Relaxed structures from a DFT study of these cases:
- an O vacancy with added NH near the interface of monoclinic HfO2(001) on amorphous SiO2
- an O vacancy near the interface of monoclinic HfO2(001) on amorphous SiO2

They can include metastable forms and reference structures, such as a clean host or a free molecule. Learned potentials proposed many of the starting structures, and made any amorphous part.

A periodic cell (HHf50NO177Si39, charge +2), relaxed in HSE06:
268
Lattice="11.4649 0 0 0.1224 11.5557 0 0 0 26.6217" pbc="T T T"
O 10.525 1.821 0.135
O 0.556 4.064 0.068
O 2.914 8.622 0.106
O 7.976 8.82 0.112
O 3.482 11.312 0.107
O 1.206 6.728 0.217
O 6.216 4.123 0.331
O 2.829 2.284 0.535
O 9.671 5.291 0.522
O 0.63 9.302 0.52
O 7.491 0.257 0.646
Hf 5.73 11.39 0.669
O 5.489 7.001 0.788
Hf 3.579 6.765 0.961
Hf 10.043 9 0.973
Hf 0.827 2.22 1.227
Hf 7.816 4.471 1.263
Hf 9.168 0.768 1.421
Hf 4.772 3.172 1.384
Hf 0.168 5.572 1.575
Hf 2.45 10.088 1.552
Hf 6.868 7.982 1.673
O 1.238 0.301 1.802
O 3.672 4.881 1.783
O 8.368 2.674 1.863
O 5.906 9.723 1.911
O 10.674 7.338 2.021
O 5.523 1.448 2.391
O 10.179 10.681 2.436
O 7.794 6.16 2.473
O 0.955 3.769 2.554
O 3.339 8.355 2.588
O 8.665 8.663 2.733
O 10.876 1.733 2.765
O 1.732 6.262 2.816
O 3.903 10.954 2.799
O 6.362 4.011 2.852
O 3.587 2.833 3.242
O 10.355 5.087 3.229
O 8.187 0.536 3.311
O 1.292 9.719 3.28
O 5.95 7.575 3.514
Hf 7.199 2.273 3.693
Hf 2.677 4.601 3.68
Hf 9.54 6.95 3.699
Hf 4.897 9.339 3.744
Hf 0.389 11.536 3.658
Hf 4.028 1.04 4.031
Hf 1.829 7.918 4.116
Hf 8.732 10.287 4.111
Hf 10.909 3.338 4.154
Hf 6.367 5.678 4.168
O 1.993 0.772 4.433
O 4.374 5.38 4.495
O 6.723 10.022 4.492
O 8.915 2.979 4.576
O 11.283 7.533 4.575
O 5.92 1.298 5.074
O 1.352 3.616 5.113
O 8.264 5.908 5.127
O 10.605 10.53 5.086
O 3.702 8.228 5.175
O 11.205 1.443 5.371
O 6.665 3.763 5.413
O 2.117 6.059 5.415
O 9.009 8.366 5.375
O 4.439 10.702 5.363
O 3.657 2.037 5.921
O 1.43 8.963 5.92
O 10.55 4.394 5.955
O 8.355 11.311 5.981
O 6.009 6.583 6.068
Hf 1.659 1.72 6.273
Hf 10.926 8.607 6.311
Hf 6.351 10.958 6.293
Hf 8.546 4.04 6.352
Hf 3.985 6.356 6.36
Hf 9.984 0.41 6.748
Hf 5.381 2.743 6.72
Hf 3.176 9.638 6.735
Hf 0.83 5.054 6.758
Hf 7.749 7.339 6.762
O 4.426 4.525 7.148
O 6.787 9.119 7.124
O 2.201 11.426 7.063
O 9.124 2.265 7.285
O 11.384 6.843 7.251
O 6.319 1.05 7.715
O 1.697 3.354 7.724
O 10.945 10.252 7.683
O 8.62 5.66 7.765
O 4.076 7.956 7.793
O 4.865 10.523 7.942
O 0.176 1.269 7.974
O 7.09 3.61 8.016
O 2.502 5.922 8.038
O 9.416 8.172 8.009
O 2.061 9.271 8.501
O 8.944 0.066 8.646
O 4.344 2.416 8.55
O 11.17 4.677 8.611
O 6.749 7.055 8.712
Hf 7.966 1.841 8.936
Hf 5.763 8.82 8.947
Hf 1.177 11.076 8.876
Hf 3.395 4.21 8.951
Hf 10.272 6.483 9.025
Hf 4.798 0.586 9.28
Hf 0.259 2.893 9.344
Hf 9.478 9.738 9.319
Hf 7.152 5.209 9.418
Hf 2.58 7.54 9.434
O 2.814 0.203 9.679
O 7.475 9.646 9.742
O 5.155 4.891 9.872
O 0.549 7.152 9.958
O 6.681 0.817 10.323
O 9.69 2.086 10.254
O 2.069 3.204 10.282
O 11.325 10.153 10.283
O 9.016 5.38 10.358
O 4.467 7.748 10.412
O 0.622 1.049 10.481
O 7.43 3.292 10.54
O 5.194 10.229 10.54
O 2.885 5.604 10.602
O 9.726 7.957 10.688
O 4.401 1.617 11.063
O 2.14 8.893 11.082
O 11.267 3.878 11.207
O 9.143 10.672 11.347
Hf 2.448 1.192 11.49
O 6.766 6.097 11.538
Hf 10.514 0.538 11.618
Hf 4.752 5.919 11.622
Hf 0.153 8.317 11.593
Hf 9.233 3.721 11.654
Hf 7.021 10.496 11.654
Hf 6.191 2.245 11.82
Hf 3.87 9.472 11.903
Hf 1.576 4.61 11.982
O 7.405 8.752 12.322
O 1.466 6.885 12.43
Hf 8.401 7.086 12.411
O 10.001 10.253 12.435
O 3.036 11.143 12.409
O 4.997 3.864 12.482
O 2.536 2.877 12.821
O 7.371 0.754 12.863
O 0.546 0.506 12.976
O 3.969 7.744 13.02
N 9.79 1.961 13.088
O 7.559 3.17 13.102
O 9.368 5.102 13.082
O 5.495 10.58 13.084
O 3.266 5.403 13.221
O 10.531 7.233 13.154
Si 3.984 3.118 13.542
Si 2.666 6.885 13.518
O 4.782 1.617 13.601
O 0.461 4.852 13.584
H 10.539 2.201 13.727
Si 8.231 1.849 13.791
Si 10.632 5.729 13.926
O 1.222 9.657 14
Si 4.994 0.076 14.257
Si 0.643 11.193 14.329
O 8.065 7.02 14.359
O 3.847 3.541 15.041
O 2.108 7.349 14.959
O 3.867 10.985 14.995
O 10.63 10.96 14.957
O 6.078 0.28 15.41
O 8.085 1.788 15.394
Si 1.376 8.723 15.383
O 1.419 0.333 15.476
O 10.475 5.529 15.516
O 8.78 9.174 15.689
Si 8.123 7.679 15.818
O 11.328 8.607 15.888
Si 10.213 9.794 16.033
Si 2.777 11.08 16.164
Si 6.777 1.408 16.328
O 6.643 7.797 16.416
O 2.264 9.564 16.44
O 5.853 2.725 16.525
Si 4.47 3.579 16.526
O 4.663 5.142 16.826
O 8.939 6.868 16.975
Si 10.226 5.902 17.079
O 3.232 0.273 17.439
O 3.343 2.922 17.462
O 10.274 10.417 17.496
O 11.521 6.681 17.645
O 4.458 7.718 17.654
O 7.107 0.762 17.759
Si 5.972 8.306 17.785
O 6.228 9.891 17.844
Si 4.094 6.161 17.956
O 10.019 4.673 18.149
O 2.514 5.995 18.089
Si 2.953 1.617 18.318
O 1.398 1.604 18.697
Si 6.963 11.025 18.737
Si 1.14 6.404 18.807
Si 10.023 10.57 19.085
O 6.557 7.7 19.176
O 4.854 5.701 19.299
O 8.416 10.597 19.321
O 10.627 0.368 19.551
O 3.941 1.608 19.568
Si 10.668 4.38 19.646
O 0.598 5.195 19.721
O 1.352 7.728 19.68
Si 0.304 1.451 19.887
O 10.729 9.35 19.882
O 5.914 11.302 19.926
O 10.976 2.84 19.961
Si 6.06 6.446 20.066
O 7.297 5.455 20.292
Si 0.703 8.93 20.513
O 1.763 10.163 20.468
Si 4.77 0.759 20.658
O 9.722 4.872 20.855
O 1.125 1.026 21.237
O 5.762 1.758 21.425
Si 8.269 5.008 21.504
O 5.438 6.848 21.512
O 3.625 0.027 21.566
Si 2.148 11.265 21.607
O 5.201 4.217 22.007
O 7.714 3.58 22.093
O 0.517 8.498 22.065
Si 6.214 2.997 22.331
Si 5.027 5.718 22.594
O 8.271 6.174 22.651
O 1.692 10.62 23.043
O 3.542 5.833 23.15
Si 0.748 9.329 23.429
O 6.055 2.422 23.849
O 6.007 5.848 23.874
Si 7.414 6.596 23.971
O 10.785 9.781 24.009
O 7.159 8.162 24.248
O 10.164 0.681 24.36
O 11.235 2.971 24.439
O 1.753 4.601 24.387
O 8.297 10.419 24.525
O 3.548 1.411 24.598
Si 3.248 5.134 24.584
O 1.37 8.402 24.601
O 10.77 5.5 24.767
Si 9.825 10.757 24.831
Si 4.838 2.398 24.886
O 4.195 3.865 24.953
Si 0.361 4.334 25.074
Si 11.116 1.601 25.23
O 8.193 6.018 25.275
Si 7.307 9.392 25.296
O 1.158 1.088 25.716
O 5.974 10.166 25.738
O 3.467 6.165 25.75
Si 9.721 6.201 25.766
Si 2.799 1.085 25.994
O 10.18 7.703 26.03
Si 1.416 8.205 26.195
O 5.252 1.802 26.363
O 9.992 10.758 26.455
